| Formula | Space group | System | Functional | Remark | Result |
|---|---|---|---|---|---|
| aluminium nitride (AlN) | P6₃mc | ordered alloy with B substituting for 1 of 8 Al atoms, wurtzite phase, neutral Al₇BN₈ cell with P3m1 symmetry, sheared on the (101̄0) plane in the [1̄21̄0] direction, all other stresses relaxed to zero | PBEsol | not checked against measurements; the functionals may not fail in the same way; earlier instabilities weren't tested | ideal shear strength (ISS) taken as the first peak in true stress 17.3 GPa; engineering shear strain γm corresponding to the stress maximum 21 %; Δτ_ideal/τ_ideal(pure host) 2.9 % |
| indium monophosphide (InP) | F4̄3m | ordered alloy with Ga substituting for 1 of 4 In atoms, cell formula In₃GaP₄, SG P4̄3m, charge 0, shear plane (111), shear direction [112̄], other σij = 0 | r2SCAN | not checked against measurements; earlier instabilities weren't tested | ideal shear strength (ISS) taken as the first peak in true stress 5.29 GPa; engineering shear strain γm corresponding to the stress maximum 38.5 %; Δτ_ideal/τ_ideal(pure host) 11.5 % |
| lithium metatantalate (LiTaO₃) | R3c | LiNbO₃ structure, sheared on the (0001) plane in the [1̄100] direction, all other stresses zero | PBEsol | the same calculation in r2SCAN missed its lab check; the functionals may not fail in the same way; in r2SCAN an instability sets in before the peak | ideal shear strength (ISS) taken as the first peak in true stress 12.9 GPa |
| gallium monoarsenide (GaAs) | F4̄3m | sheared along [1̄1̄2] on (111), cell otherwise free to relax | HSE06 on r²SCAN geometries | the same calculation in r2SCAN missed its lab check | estimated ideal shear strength (ISS) at the peak strain from r2SCAN 10.6 GPa |
| germanium (Ge) | Fd3̄m | ordered alloy with Sn substituting for 1 of 2 Ge atoms, cell formula GeSn, SG F4̄3m, charge 0, shear plane (111), shear direction [112̄], other σij = 0 | RPBE | not checked against measurements; earlier instabilities weren't tested | ideal shear strength (ISS) taken as the first peak in true stress 3.22 GPa; engineering shear strain γm corresponding to the stress maximum 24.5 %; Δτ_ideal/τ_ideal(pure host) -34.8 % |
| copper (Cu) | Fm3̄m | sheared along [112̄] on (111), cell otherwise free to relax | RPBE | the same calculation in r2SCAN missed its lab check | ideal shear strength (ISS) taken as the first peak in true stress 1.98 GPa |
| elemental silicon (Si) | Fd3̄m | ordered alloy with Sn substituting for 1 of 16 Si atoms, cell formula Si₁₅Sn, SG F4̄3m, charge 0, shear plane (111), shear direction [112̄], other σij = 0 | PBEsol | not checked against measurements; earlier instabilities weren't tested | ideal shear strength (ISS) taken as the first peak in true stress 5.93 GPa; engineering shear strain γm corresponding to the stress maximum 28 %; Δτ_ideal/τ_ideal(pure host) -11.5 % |
| zirconium boride (ZrB₂) | P6/mmm | AlB₂ structure, sheared on the (0001) plane in the [11̄00] direction, all other stresses zero | r2SCAN | this method missed its lab check; in r2SCAN an instability sets in before the peak | ideal shear strength (ISS) taken as the first peak in true stress 42.3 GPa; ratio of ideal shear strength to shear modulus 0.164 |
| elemental tantalum (Ta) | Im3̄m | relaxed (112)[1̄1̄1] shear, constant hydrostatic P = 8 GPa, stress and strain measured from the pressurized state | r2SCAN | not checked against measurements; in r2SCAN an instability sets in before the peak | ideal shear strength (ISS) taken as the first peak in true stress 7.06 GPa; engineering shear strain γm corresponding to the stress maximum 19.5 % |
| gallium mononitride (GaN) | P6₃mc | WZ, (101̄0)[0001] shear loading, other σij = 0 | r2SCAN | this method missed its lab check; in r2SCAN an instability sets in before the peak; the crystal gives way abruptly | ideal shear strength (ISS) taken as the first peak in true stress 28.3 GPa |
| carbon (C) | Fd3̄m | sheared along [11̄0] on (111), cell otherwise free to relax | HSE06 on r²SCAN geometries | the same calculation in r2SCAN missed its lab check | estimated ideal shear strength (ISS) at the peak strain from r2SCAN 118.8 GPa |
| hafnium(IV) oxide (HfO₂) | P2₁/c | baddeleyite-type, a < b < c setting, β = 100°, relaxed (pure) shear on the (110)[001] slip system | r2SCAN | this method missed its lab check; the crystal gives way abruptly | ideal shear strength (ISS) taken as the first peak in true stress 11.1 GPa |
| ruthenium monoaluminide (RuAl) | Pm3̄m | sheared along [111̄] on (112), cell otherwise free to relax | r2SCAN | this method missed its lab check; run without spin, though a magnetic state lies lower at the highest stress; in r2SCAN an instability sets in before the peak | ideal shear strength (ISS) taken as the first peak in true stress 21.4 GPa; ratio of ideal shear strength to shear modulus 0.208 |
| MgO | Fm-3m | in shear on (110) along [001], other stresses relaxed | HSE06 on r²SCAN geometries | the same calculation in r2SCAN missed its lab check; in r2SCAN an instability sets in before the peak | estimated ideal shear strength (ISS) at the peak strain from r2SCAN 44.3 GPa |
| Al | Fm-3m | in shear on (001) along [100], other stresses relaxed | r2SCAN | this method missed its lab check; in r2SCAN an instability sets in before the peak | ideal shear strength (ISS) taken as the first peak in true stress 5.92 GPa; ratio of ideal shear strength to shear modulus 0.122 |
| elemental ruthenium (Ru) | P6₃/mmc | sheared along [1̄21̄0] on (101̄0), cell otherwise free to relax | r2SCAN | this method missed its lab check; in r2SCAN an instability sets in before the peak | ideal shear strength (ISS) taken as the first peak in true stress 23.8 GPa; ratio of ideal shear strength to shear modulus 0.118 |
| metallic silver (Ag) | Fm3̄m | sheared along [11̄0] on (110), cell otherwise free to relax | r2SCAN | this method missed its lab check; so low a stress is rough, and there may be a later peak | ideal shear strength (ISS) taken as the first peak in true stress 1.37 GPa; ratio of ideal shear strength to shear modulus 0.096 |
| Nb | Im-3m | in shear on (123) along [-1-11], other stresses relaxed | RPBE | the same calculation in r2SCAN missed its lab check | ideal shear strength (ISS) taken as the first peak in true stress 6.05 GPa |
| tantalum(III) nitride (TaN) | Fm3̄m | sheared along [110] on (001), cell otherwise free to relax | PBEsol | the same calculation in r2SCAN missed its lab check; in r2SCAN the structure is unstable, or nearly so, even before it's strained; another distortion may set in much earlier; earlier instabilities weren't tested | ideal shear strength (ISS) taken as the first peak in true stress 28.3 GPa |
| tungsten silicide (WSi₂) | I4/mmm | C11b crystal, shear plane (001), shear direction [100], cell otherwise free to relax | r2SCAN | this method missed its lab check; in r2SCAN an instability sets in before the peak | ideal shear strength (ISS) taken as the first peak in true stress 41.0 GPa; ratio of ideal shear strength to shear modulus 0.185 |
| hafnium(III) nitride (HfN) | Fm3̄m | sheared along [110] on (001), cell otherwise free to relax | PBEsol | the same calculation in r2SCAN missed its lab check | ideal shear strength (ISS) taken as the first peak in true stress 31.1 GPa |
| tungsten monocarbide (WC) | P6̄m2 | WC structure, sheared on the (101̄0) plane in the [1̄21̄0] direction, all other stresses zero | RPBE | the same calculation in r2SCAN missed its lab check | ideal shear strength (ISS) taken as the first peak in true stress 40.5 GPa |
| silicon(IV) oxide (SiO₂) | P3₁21 | α-quartz structure, (011̄1)[21̄1̄0] shear, all other stress components relaxed | HSE06 on r²SCAN geometries | the same calculation in r2SCAN missed its lab check; the indices depend on the axes' setting, which may be turned 180° about c from the usual one | estimated ideal shear strength (ISS) at the peak strain from r2SCAN 14.4 GPa |
| trisilicon tetranitride (Si₃N₄) | P6₃/m | β-Si₃N₄ type, pure shear stress on the (101̄0) plane in the [1̄21̄0] direction | HSE06 on r²SCAN geometries | the same calculation in r2SCAN missed its lab check | estimated ideal shear strength (ISS) at the peak strain from r2SCAN 28.1 GPa |